Computed values

Crystal  Case  Theory  Remark  (+2/0) charge transition level above the VBM of amorphous InGa3Zn2O8 [eV]
an O vacancy near the interface of amorphous Al2O3 on amorphous InGa3Zn2O8  2.6 Å into the amorphous InGa3Zn2O8 from interface 1, at a site bonded to 1 Ga + 2 Zn  TASK  one site in one model; the glass itself may hold the carrier; includes a wider rearrangement of the stack; not converged with the cell's size; a lower structure may be missing; the same calculation in HSE06 missed its lab check  2.00